Relaxed structures from a DFT study of amorphous Ta72Si18C10; melt-quenched

They can include metastable forms, forms that only their symmetry keeps from distorting, and reference structures, such as a clean host or a free molecule. Many lattices were held, and may come from another functional. Learned potentials proposed many of the starting structures, and made any amorphous part.

A cell of the glass (14 C, 25 Si and 101 Ta atoms), relaxed in PBEsol with its volume free:
140
Lattice="13.0803 0 0 0 13.0803 0 0 0 13.0803" pbc="T T T"
Ta 8.321 4.45 0.124
Ta 5.93 9.121 0.116
Ta 2.932 10.594 0.165
Ta 5.81 2.815 0.371
Si 8.503 9.945 0.511
Ta 8.78 7.181 0.624
Ta 0.392 6.707 0.697
Si 5.286 11.513 0.794
Ta 10.208 2.366 0.941
Ta 13.002 3.911 0.898
Si 8.237 0.627 1.142
Ta 5.629 5.857 1.081
Ta 10.33 11.804 1.054
Ta 12.672 0.992 1.223
Ta 0.186 11.229 1.486
C 6.879 4.16 1.724
Ta 3.207 4.553 1.743
C 11.266 10.009 1.847
Si 3.883 2.098 1.965
Ta 10.436 5.126 2.018
Ta 2.505 0.026 2.196
Ta 4.519 8.086 2.25
Si 7.09 8.471 2.235
Ta 1.692 9.072 2.186
C 2.275 11.056 2.232
Ta 5.818 0.499 2.29
Ta 11.844 8.039 2.427
Ta 7.506 11.379 2.415
C 11.836 12.586 2.513
Ta 8.262 2.753 2.608
Ta 2.211 6.772 2.837
Ta 7.469 5.929 2.991
Ta 9.399 9.424 2.964
Ta 4.313 10.829 3.028
Ta 11.719 2.822 3.166
Ta 9.92 0.22 3.279
Ta 1.557 2.453 3.281
Ta 5.568 3.507 3.324
Ta 12.891 5.587 3.63
Ta 11.939 10.772 3.734
C 1.976 0.435 4.219
Ta 12.86 0.419 4.22
Si 2.303 4.681 4.159
Ta 1.802 11.293 4.344
Ta 4.591 6.173 4.538
Ta 9.899 6.728 4.472
C 11.848 7.493 4.491
Ta 6.083 9.103 4.512
Si 6.121 11.971 4.491
Ta 4.139 0.747 4.591
Si 3.326 8.704 4.603
Ta 7.364 1.231 4.73
C 6.392 5.048 4.669
Ta 8.357 4.217 4.85
Ta 0.544 8.594 4.77
Si 10.924 4.464 4.857
Ta 8.606 11.331 5.189
Ta 10.272 1.973 5.372
Si 8.503 8.66 5.391
Si 10.913 12.259 5.624
Ta 10.999 9.239 5.672
Ta 0.064 3.408 5.899
Ta 1.992 6.497 5.901
Ta 4.195 11.002 5.931
Ta 5.74 3.517 6.118
Ta 2.916 3.488 6.222
Ta 7.075 6.54 6.161
Ta 1.824 0.716 6.329
Ta 12.169 6.346 6.279
Ta 0.058 11.197 6.592
Si 8.094 2.779 6.872
Ta 2.156 9.436 6.9
Ta 6.246 12.758 6.935
Ta 4.627 8.119 6.978
Ta 12.109 0.88 7.059
Si 4.294 1.514 7.14
Si 4.437 5.548 7.146
Ta 9.785 4.902 7.227
Ta 7.099 9.867 7.204
C 8.19 11.692 7.331
Ta 9.133 0.474 7.362
C 12.127 4.591 7.499
Ta 9.724 7.731 7.633
Ta 12.9 8.237 7.93
Ta 10.642 11.041 7.965
C 8.29 6.262 8.107
Ta 1.108 5.055 8.175
Si 2.29 11.601 8.166
Si 2.318 7.325 8.318
Ta 6.856 4.733 8.412
Ta 4.636 10.689 8.549
Ta 6.613 1.712 8.769
Ta 1.811 2.342 8.823
Ta 12.07 2.92 8.813
Ta 4.329 3.596 8.843
Ta 6.854 7.603 8.976
Ta 0.41 13.049 9.011
Ta 9.206 3.048 9.216
Si 8.918 9.601 9.176
Ta 11.566 5.745 9.285
Ta 4.172 0.264 9.402
C 8.674 0.995 9.423
Ta 0.032 10.33 9.494
Ta 7.8 12.148 9.506
Ta 4.284 6.377 9.674
Ta 10.76 0.448 9.775
Si 6.633 9.955 9.825
Ta 2.583 9.204 10.035
Ta 11.01 8.369 10.206
Si 2.489 4.487 10.307
Ta 8.986 5.893 10.441
Ta 0.934 6.896 10.561
Ta 2.229 11.923 10.768
Ta 6.657 3.687 10.87
Si 4.92 8.581 10.887
Si 4.073 2.347 11.1
Ta 0.152 4.248 11.067
Si 6.08 0.752 11.156
C 8.779 3.734 11.18
Ta 9.987 11.128 11.174
Ta 0.115 1.534 11.319
C 11.91 9.972 11.286
Ta 5.004 11.273 11.275
Ta 8.165 8.757 11.428
Ta 10.843 3.248 11.542
Ta 8.533 1.44 11.556
Ta 6.419 6.569 11.604
C 9.837 7.538 11.827
Ta 12.662 11.858 11.922
Ta 4.359 4.786 12.02
Ta 0.652 9.07 12.217
Si 10.881 0.562 12.289
Ta 11.276 6.093 12.346
Ta 7.396 11.983 12.522
Si 1.945 5.176 12.655
Ta 4.111 0.426 12.817
Ta 3.257 7.514 12.8
Si 1.567 13.069 12.941
Ta 10.927 9.132 13.031
Ta 2.207 2.542 13.071

A cell of the glass (14 C, 25 Si and 101 Ta atoms), relaxed in PBEsol with its volume free:
140
Lattice="13.0541 0 0 0 13.0541 0 0 0 13.0541" pbc="T T T"
Ta 2.502 4.684 0.014
Si 4.77 3.021 0.054
Si 2.703 9.628 0.153
Ta 0.437 0.297 0.309
Si 8.954 2.849 0.346
Ta 0.091 3.119 0.383
Ta 5.461 5.402 0.474
Ta 9.219 11.89 0.503
Ta 4.764 11.151 0.648
Ta 12.762 5.747 1.062
Ta 10.015 7.022 1.078
Ta 4.747 8.451 1.217
Si 7.135 10.039 1.217
Ta 1.682 7.6 1.27
Si 10.906 9.796 1.31
Ta 0.422 10.277 1.401
Si 2.437 11.962 1.469
Ta 4.365 0.802 1.631
Ta 6.686 2.496 1.629
Ta 8.071 4.894 1.553
Si 1.838 1.669 2.027
Ta 11.516 12.355 2.01
Ta 10.607 3.996 2.12
Ta 7.213 7.399 2.069
C 12.693 3.95 2.324
Ta 3.956 3.34 2.381
Ta 3.698 6.292 2.439
Ta 6.868 12.644 2.436
Ta 9.489 1.366 2.562
C 11.272 6.057 2.555
Ta 12.166 7.994 2.89
Ta 1.607 4.231 2.952
Ta 9.066 9.175 2.954
Ta 2.918 9.588 2.952
Ta 12.508 1.962 3.113
Si 4.406 11.736 3.082
Si 9.254 11.919 3.182
C 7.549 1.616 3.369
C 5.421 7.462 3.419
Ta 0.727 12.338 3.381
Ta 5.81 5.125 3.523
Ta 5.882 9.712 3.508
C 7.757 5.765 3.641
Ta 9.724 6.277 3.931
Ta 11.355 10.454 4.016
Ta 1.702 7.029 4.132
Ta 8.233 3.59 4.204
Ta 12.424 5.139 4.197
Ta 5.697 2.201 4.307
Si 0.787 9.744 4.315
Ta 2.772 1.453 4.436
Ta 7.204 7.666 4.889
Ta 10.924 13.013 4.892
C 1.42 4.953 4.961
Ta 8.208 0.474 5.108
Ta 8.224 10.638 5.121
Ta 2.841 11.721 5.058
Ta 5.608 12.449 5.179
Ta 10.801 2.816 5.333
Ta 3.438 4.275 5.282
Si 0.233 0.791 5.385
Ta 4.391 7.205 5.444
Si 12.646 7.612 5.512
Ta 10.315 8.582 5.705
Ta 6.131 4.674 6.144
Ta 0.686 3.247 6.162
C 2.812 2.402 6.311
Si 8.906 6.47 6.348
Ta 5.703 9.753 6.252
Ta 0.136 11.271 6.361
Si 7.34 2.431 6.527
Ta 2.376 9.214 6.489
Ta 1.423 6.195 6.719
Ta 4.771 1.578 6.93
Ta 11.467 5.494 6.879
C 2.244 11.379 7.027
Ta 2.031 0.488 7.231
Si 7.418 12.019 7.249
C 3.122 7.429 7.401
Ta 10.254 11.33 7.426
Ta 8.98 4.229 7.508
Ta 8.276 9.328 7.533
Ta 4.341 11.779 7.608
Ta 12.026 0.544 7.653
Ta 6.8 6.735 7.825
Ta 12.609 8.897 7.837
C 10.442 9.2 7.808
Ta 9.162 1.056 7.893
Si 11.321 3.01 7.961
Ta 4.159 5.716 8.048
Ta 2.974 3.317 8.205
Ta 9.901 7.238 8.522
Ta 4.552 8.556 8.606
Si 0.697 2.097 8.676
Si 6.315 10.343 8.749
Ta 6.47 3.695 8.75
Ta 0.513 4.685 8.845
C 4.771 2.283 8.942
Si 12.471 11.241 9.044
Ta 2.119 10.815 9.055
Ta 2.029 7.7 9.341
Ta 6.417 0.911 9.543
Ta 10.93 4.908 9.642
Ta 3.478 0.699 9.726
Ta 12.44 7.158 9.912
C 8.533 0.571 9.984
Ta 10.619 9.591 10.011
Ta 8.189 11.461 10.023
Ta 8.349 5.417 10.052
Ta 7.769 8.223 10.066
Ta 10.559 12.822 10.245
Ta 0.707 0.019 10.289
Ta 9.253 2.645 10.251
Si 2.73 5.357 10.317
Ta 5.704 6.132 10.445
Ta 4.979 11.443 10.525
Ta 12.047 2.399 10.64
Ta 4.417 3.436 10.694
Ta 1.621 3.022 10.828
Si 3.434 9.436 10.836
Ta 0.654 9.578 11.062
Si 10.025 7.215 11.219
C 9.833 11.121 11.43
Si 12.889 4.865 11.481
C 12.148 0.333 11.616
Ta 7.044 3.641 11.83
Si 1.064 6.931 11.897
Ta 6.004 8.955 11.899
Ta 2.568 11.864 11.907
Ta 8.086 0.857 12.113
Ta 3.634 7.149 12.085
Ta 5.357 0.719 12.159
Ta 10.355 4.712 12.338
Ta 11.785 11.267 12.295
Si 6.894 11.536 12.338
Ta 7.722 6.607 12.429
Ta 9.018 9.352 12.496
Ta 2.752 1.596 12.587
Ta 12.017 8.265 12.68
Ta 10.934 1.336 13.051

A cell of the glass (14 C, 25 Si and 101 Ta atoms), relaxed in PBEsol with its volume free:
140
Lattice="13.0726 0 0 0 13.0726 0 0 0 13.0726" pbc="T T T"
Si 10.453 10.354 0.005
Ta 10.12 2.48 0.132
Ta 3.097 6.749 0.131
Si 0.272 12.976 0.103
Ta 7.673 1.009 0.204
Ta 0.561 5.724 0.206
Ta 10.669 12.859 0.198
Ta 2.476 11.297 0.293
Ta 2.534 1.227 0.413
Ta 6.292 6.471 0.402
Ta 11.374 7.959 0.527
Ta 8.554 8.5 0.848
Ta 5.248 12.49 0.797
Ta 1.019 8.618 0.942
Ta 5.548 9.223 0.946
Ta 4.211 4.157 0.998
Si 5.896 2.331 1.339
Si 12.065 3.691 1.41
Ta 12.684 10.918 1.621
C 7.397 12.476 1.594
Ta 8.957 5.443 1.728
Ta 1.606 3.689 1.881
C 1.901 10.461 2.12
Si 8.239 2.771 2.169
Ta 12.615 1.327 2.325
C 1.744 1.636 2.428
Ta 12.112 6.073 2.354
Si 4.491 6.273 2.394
Ta 3.36 8.641 2.425
Ta 10.035 10.317 2.532
Ta 9.336 0.243 2.636
Ta 3.883 1.716 2.751
Ta 7.11 10.782 2.794
Ta 1.707 12.616 2.797
C 8.373 8.982 2.912
Ta 6.247 4.389 2.986
Ta 6.889 7.421 2.966
Si 12.272 8.625 2.979
Ta 6.469 0.684 3.143
Ta 1.75 6.529 3.061
Ta 4.102 11.426 3.229
Ta 9.92 7.573 3.331
Ta 10.448 2.975 3.463
C 11.018 0.969 3.83
Ta 11.844 12.046 3.941
Ta 1.232 9.883 4.027
Ta 13.034 4.184 4.147
Ta 3.388 4.404 4.103
C 3.377 9.586 4.263
Si 10.732 5.423 4.386
Ta 1.725 2.152 4.536
Ta 5.434 9.2 4.535
Ta 8.146 5.502 4.744
Si 9.329 11.385 4.746
Si 5.231 2.699 4.798
Ta 7.859 2.398 4.973
Ta 5.096 6.355 4.962
Ta 8.15 9.069 5.059
Ta 11.103 9.454 5.245
Ta 3.797 0.416 5.328
Ta 12.725 7.027 5.304
Ta 6.872 12.142 5.412
Ta 12.393 1.465 5.454
Ta 2.648 7.858 5.492
Ta 1.116 12.293 5.644
Ta 9.783 0.603 5.726
Si 1.798 5.435 5.923
Ta 3.513 10.653 6.032
Ta 10.538 3.631 6.182
Ta 9.845 7.184 6.25
C 7.734 0.839 6.488
Ta 0.704 9.51 6.695
Ta 3.45 3.25 6.813
Si 4.733 8.348 6.822
Ta 11.557 11.593 6.771
Ta 6.922 7.059 6.881
Ta 5.831 1.649 7.03
Ta 0.194 3.671 7.015
Ta 6.352 4.305 7.042
Si 1.745 1.321 7.069
Ta 6.425 10.132 7.309
Ta 9.144 10.477 7.315
Si 5.015 12.311 7.286
Si 11.665 5.728 7.522
C 0.531 11.449 7.519
Ta 4.097 6.038 7.564
Ta 8.644 2.297 7.898
Ta 8.979 5.219 7.875
Ta 0.887 6.971 8.026
Ta 11.335 8.636 8.126
Ta 2.534 11.815 8.29
Si 10.189 0.203 8.365
Ta 12.91 0.155 8.432
Ta 7.439 12.784 8.366
Si 11.317 2.464 8.456
Si 2.119 4.694 8.55
Ta 2.897 8.945 8.485
C 7.573 3.897 8.832
Ta 8.439 7.855 9.053
C 9.588 9.643 9.238
Ta 4.376 0.722 9.284
Ta 5.575 8.302 9.306
Ta 0.288 10.203 9.314
Ta 0.933 2.517 9.425
Ta 4.242 3.587 9.458
Si 4.93 11.029 9.481
Ta 6.626 5.628 9.786
C 8.894 5.92 9.864
Ta 11.017 6.452 9.923
Ta 10.644 11.32 9.907
Ta 7.665 10.555 10
Ta 6.75 2.328 10.061
Ta 3.214 6.514 10.14
Ta 0.337 5.119 10.315
C 12.619 11.977 10.279
Ta 9.145 3.838 10.443
Ta 8.964 0.522 10.825
Si 11.621 3.332 10.757
Ta 1.457 12.691 10.804
Ta 11.708 0.72 10.958
Si 2.725 1.818 10.955
Ta 0.464 7.845 11.124
Ta 10.261 8.776 11.085
Ta 2.756 9.73 11.111
Ta 6.338 12.787 11.07
C 1.746 6.126 11.598
Ta 7.191 8.51 11.614
Si 4.983 4.839 11.675
Si 4.768 7.893 11.73
Si 3.855 12.721 11.685
C 8.376 2.408 11.758
Ta 2.499 4.119 11.861
Ta 8.805 6.328 11.928
Si 5.379 10.545 11.871
Ta 12.863 10.555 12.007
Ta 4.932 2.078 12.101
Ta 0.241 2.511 12.451
Ta 11.187 5.236 12.468
Ta 7.29 3.93 12.864
Ta 7.943 11.22 12.941
